Calculated properties

Lu₃O₃(BO₃) (C2/m); r2SCAN+rVV10; ρ: 8.82 g/cm^3; energy relative to the most stable decomposition products: 58 meV/atom; crystal binding energy relative to isolated atoms: 7.31 eV/atom
ScCuGe (R3m), no spin; r²SCAN; ρ: 6.04 g/cm^3; crystal binding energy relative to isolated atoms: 4.58 eV/atom; DOS at the Fermi level: 0.20 per eV per atom
WFeSi (Pnma), spin-restricted; r²SCAN; ρ: 11.96 g/cm^3; crystal binding energy relative to isolated atoms: 5.93 eV/atom; DOS at the Fermi level: 0.288 per eV per atom
KFe₂Se₃ (Cmcm); r²SCAN; ρ: 4.12 g/cm^3; energy relative to the most stable decomposition products: -25 meV/atom; crystal binding energy relative to isolated atoms: 3.74 eV/atom
antiperovskite Cr₃GaN (Pm-3m); GGA-PBEsol; ρ: 7.40 g/cm^3; DOS at the Fermi level: 1.02 per eV per atom
AlOF (Pmn2₁); GGA-PBE; ρ: 3.11 g/cm^3; energy relative to the most stable decomposition products: 75 meV/atom; crystal binding energy relative to isolated atoms: 5.72 eV/atom
BaNiSn₃ (I4mm); r²SCAN; ρ: 7.16 g/cm^3; energy relative to the most stable decomposition products: 10 meV/atom; crystal binding energy relative to isolated atoms: 3.79 eV/atom; DOS at the Fermi level: 0.38 per eV per atom
TlGaTe2 (I4/mcm); r²SCAN; ρ: 6.92 g/cm^3; energy relative to the most stable decomposition products: -70 meV/atom; crystal binding energy relative to isolated atoms: 2.82 eV/atom
Fe₂Co₆H (I4/mmm); r²SCAN; ρ: 8.47 g/cm^3; energy relative to the most stable decomposition products: 78 meV/atom; crystal binding energy relative to isolated atoms: 4.47 eV/atom; DOS at the Fermi level: 0.68 per eV per atom
olivine-type Fe₂SiSe₄; r²SCAN; ρ: 5.08 g/cm^3; energy relative to the most stable decomposition products: 75 meV/atom; crystal binding energy relative to isolated atoms: 3.83 eV/atom
BaPa₂O₆ (P-62m); r²SCAN; ρ: 9.49 g/cm^3; crystal binding energy relative to isolated atoms: 6.92 eV/atom
RbGeBr₃ (Imma); r2SCAN+rVV10; ρ: 4.10 g/cm^3; energy relative to the most stable decomposition products: 22 meV/atom; crystal binding energy relative to isolated atoms: 3.03 eV/atom
ScNiP (F-43m); r²SCAN; ρ: 4.96 g/cm^3; energy relative to the most stable decomposition products: 137 meV/atom; crystal binding energy relative to isolated atoms: 5.17 eV/atom
Na₄Mn₃O₈ (F222); r2SCAN+U; ρ: 4.13 g/cm^3
V₃Te₄ (C2/m); GGA-PBE; ρ: 6.74 g/cm^3; energy relative to the most stable decomposition products: 7 meV/atom; crystal binding energy relative to isolated atoms: 4.01 eV/atom; DOS at the Fermi level: 0.88 per eV per atom
briartite (Cu₂FeGeS₄); GGA-PBE; ρ: 4.25 g/cm^3; energy relative to the most stable decomposition products: 41 meV/atom; crystal binding energy relative to isolated atoms: 3.83 eV/atom [experimental value: density = 4.26 g/cm³ (tetragonal, X-ray density)]
ZnAl₄TcSe₈ (P-4); r2SCAN+rVV10; ρ: 4.38 g/cm^3; energy relative to the most stable decomposition products: 146 meV/atom; crystal binding energy relative to isolated atoms: 3.97 eV/atom
C15 NaPt2 (Fd-3m); rev-vdW-DF2; ρ: 12.83 g/cm^3; DOS at the Fermi level: 0.376 per eV per atom
KTl₂Ag₃S₃ (P6₃/mmc); r2SCAN+rVV10; ρ: 6.75 g/cm^3; energy relative to the most stable decomposition products: 17 meV/atom; crystal binding energy relative to isolated atoms: 3.16 eV/atom
Ag₂Pd₃Se₄ (P2₁/c); r2SCAN+rVV10; ρ: 8.22 g/cm^3; energy relative to the most stable decomposition products: -21 meV/atom; crystal binding energy relative to isolated atoms: 3.70 eV/atom; DOS at the Fermi level: 0.08 per eV per atom
V₇O₁₅ (P1); r²SCAN; ρ: 3.18 g/cm^3; energy relative to the most stable decomposition products: 38 meV/atom; crystal binding energy relative to isolated atoms: 5.98 eV/atom; DOS at the Fermi level: 0.14 per eV per atom
CrCl₂·2H₂O (C2/m); r2SCAN+rVV10; ρ: 2.36 g/cm^3; energy relative to the most stable decomposition products: 34 meV/atom; crystal binding energy relative to isolated atoms: 3.60 eV/atom
SrY₂BeO₅ (Ima2); r²SCAN; ρ: 5.04 g/cm^3; energy relative to the most stable decomposition products: 213 meV/atom; crystal binding energy relative to isolated atoms: 6.39 eV/atom
BaPbMgF6 (I4mm); r²SCAN; ρ: 6.23 g/cm^3; energy relative to the most stable decomposition products: -9 meV/atom; crystal binding energy relative to isolated atoms: 4.86 eV/atom